Calculated properties

Within r2SCAN+rVV10, Sn3SbTe2 [Immm] is found to have a principal EFG component V_zz at the Sb site of 7.80 ×10²¹ V/m², a η of the EFG at Sb of 0.09, an abs(C_Q) for Sb of 102 MHz, a highest NQR transition frequency for Sb of 30.7 MHz, a principal EFG component V_zz at the Te site of 4.41 ×10²¹ V/m² and a η of the EFG at Te of 0.49.
SrRhGa2 [R-3m] was studied in r²SCAN, where its principal EFG component V_zz at the Ga site equals 11.3 ×10²¹ V/m², its η of the EFG at Ga equals 0.00, its abs(C_Q) for Ga equals 46.6 MHz and its highest NQR transition frequency for Ga equals 23.3 MHz.
Sb3O4F [Cc] was studied in r²SCAN, where its principal EFG component V_zz at the F site equals 9.40 ×10²¹ V/m² and its η of the EFG at F equals 0.16.
YPt4Zn [F-43m] was studied in r²SCAN, where its principal EFG component V_zz at the Y site equals 0.00 ×10²¹ V/m² and its principal EFG component V_zz at the Zn site equals 0.00 ×10²¹ V/m².
Within r²SCAN, RbPbPO4 [P21/m] is found to have a principal EFG component V_zz at the Rb site of 2.18 ×10²¹ V/m², a η of the EFG at Rb of 0.71, an abs(C_Q) for Rb of 7.04 MHz, a highest NQR transition frequency for Rb of 3.81 MHz, a principal EFG component V_zz at the Pb site of -23.2 ×10²¹ V/m² and a η of the EFG at Pb of 0.39.
saltonseaite (K3NaMnCl6) [R-3c] was studied in r2SCAN+U+rVV10, where its principal EFG component V_zz at the K site equals -0.71 ×10²¹ V/m², its η of the EFG at K equals 0.96, its abs(C_Q) for K equals 1.03 MHz, its highest NQR transition frequency for K equals 0.591 MHz, its principal EFG component V_zz at the Na site equals -0.53 ×10²¹ V/m² and its η of the EFG at Na equals 0.00.
K3Tl3SnO8 [R-3m] was studied in r²SCAN, where its principal EFG component V_zz at the K site equals -4.16 ×10²¹ V/m², its η of the EFG at K equals 0.36, its abs(C_Q) for K equals 6.06 MHz, its highest NQR transition frequency for K equals 3.10 MHz, its principal EFG component V_zz at the Tl site equals 17.5 ×10²¹ V/m² and its η of the EFG at Tl equals 0.07.
Within r²SCAN, KHgF3 [Pm-3m] is found to have a principal EFG component V_zz at the K site of 0.00 ×10²¹ V/m², a principal EFG component V_zz at the Hg site of 0.00 ×10²¹ V/m², a principal EFG component V_zz at the F site of 10.8 ×10²¹ V/m² and a η of the EFG at F of 0.00.
Within r2SCAN+rVV10, TlGdSiS4 [P21] is found to have a principal EFG component V_zz at the Si site of -1.17 ×10²¹ V/m² and a η of the EFG at Si of 0.51.
Within r²SCAN, La2Y3Sn2 [C2/m] is found to have a principal EFG component V_zz at the La site of 5.94 ×10²¹ V/m², a η of the EFG at La of 0.32, an abs(C_Q) for La of 29.6 MHz, a highest NQR transition frequency for La of 6.27 MHz, a principal EFG component V_zz at the Sn site of 6.45 ×10²¹ V/m² and a η of the EFG at Sn of 0.83.
Within r2SCAN+rVV10, NH4AlI4 [I41/a] is found to have a principal EFG component V_zz at the I site of 47.5 ×10²¹ V/m², a η of the EFG at I of 0.22, an abs(C_Q) for I of 790 MHz and a highest NQR transition frequency for I of 235 MHz.
Within r²SCAN, HfTiMnRh [P4mm] is found to have a principal EFG component V_zz at the Rh site of -4.28 ×10²¹ V/m² and a η of the EFG at Rh of 0.00.
MgAg4Ga2 [I4/mmm] was studied in r²SCAN, where its principal EFG component V_zz at the Ga site equals -1.40 ×10²¹ V/m², its η of the EFG at Ga equals 0.01, its abs(C_Q) for Ga equals 5.79 MHz and its highest NQR transition frequency for Ga equals 2.89 MHz.
K2Zn2Be2Si3O11 [Imma] was studied in r²SCAN, where its principal EFG component V_zz at the Zn site equals 4.26 ×10²¹ V/m², its η of the EFG at Zn equals 0.92, its abs(C_Q) for Zn equals 12.6 MHz, its highest NQR transition frequency for Zn equals 3.37 MHz, its principal EFG component V_zz at the Be site equals 0.26 ×10²¹ V/m² and its η of the EFG at Be equals 0.81.
Within r²SCAN, Ni5AlSi [P4/mmm] is found to have a principal EFG component V_zz at the Al site of -0.51 ×10²¹ V/m², a η of the EFG at Al of 0.00, an abs(C_Q) for Al of 1.81 MHz, a highest NQR transition frequency for Al of 0.542 MHz, a principal EFG component V_zz at the Si site of 0.57 ×10²¹ V/m² and a η of the EFG at Si of 0.00.
Sc5CoIn4 [P4/mmm] was studied in r²SCAN, where its principal EFG component V_zz at the Co site equals 3.78 ×10²¹ V/m², its η of the EFG at Co equals 0.00, its abs(C_Q) for Co equals 38.4 MHz and its highest NQR transition frequency for Co equals 8.23 MHz.